{"compound": "Si(111), with one OH on each top Si atom", "system": "band of the Si-O stretch of OH bonded to Si (5 modes per cell) at the reacting site before the step O-H* + SiMe3(NMe2) → O-SiMe3* + HNMe2, 1.2 nm² cell", "method": "PBEsol", "remark": "not checked against measurements; an idealized termination", "infrared intensity per cell for polarization perpendicular to the surface [km/mol]": 210}
{"compound": "Q³ α-cristobalite SiO2(101) surface (4.9 SiOH nm⁻²)", "system": "band of the bend of OH bonded to Hf and Si (one mode per cell) at the reacting site before the step O-HfCl3* + H2O2 → O-HfCl2(OOH)* + HCl (earlier: HfCl4 binds at O-H and loses Cl as HCl), lateral cell size 1.6 nm²", "method": "r²SCAN+rVV10", "remark": "not checked against measurements", "infrared intensity per cell for polarization perpendicular to the surface [km/mol]": 130}
{"compound": "amorphous InGaZnO4 with 6.9 OH per nm²", "system": "band of the bend of OH bonded to Ga (the higher in wavenumber of 2 such; one mode per cell) at the reacting site before the step O-H* + MoO2Cl2 → O-MoO2Cl* + HCl, 1.2 nm² cell", "method": "PBEsol", "remark": "not checked against measurements; one small patch, and a learned potential made the glass; rough, from few k-points", "IR intensity per cell summed over both in-plane directions [km/mol]": 94}
{"compound": "β-Si3N4(0001) surface terminated with 6.0 NH2 and 6.0 NH per nm²", "system": "band of the wag of NH2 bonded to Hf and Si (the lower in wavenumber of 2 such; one mode per cell) at the reacting site after the step N-H* + N-Hf(NH2)3* → (N)2Hf(NH2)2* + NH3 (earlier: HfCl4 binds at N-H and loses Cl as HCl, then NH3 replaces the grafted group's Cl with NH2, releasing HCl (three times)), lateral cell size 1.5 nm²", "method": "PBEsol", "remark": "not checked against measurements; the product may have lower forms; less sure, as it couples to atoms that were held", "infrared intensity per cell for polarization perpendicular to the surface [km/mol]": 26}
{"compound": "bare iridium (111) substrate", "system": "band of the bend of CH bonded to two C and Pt (the 4th highest in wavenumber of 4 such; one mode per cell) at the reacting site after the step Pt(MeCp)Me3 → C9H15Pt* + H* (Pt(MeCp)Me3 dissociates at a C-H bond of the ring's methyl), lateral cell size 1.0 nm²", "method": "PBEsol", "remark": "not checked against measurements; the product may have lower forms", "infrared intensity per cell for polarization perpendicular to the surface [km/mol]": 1.6}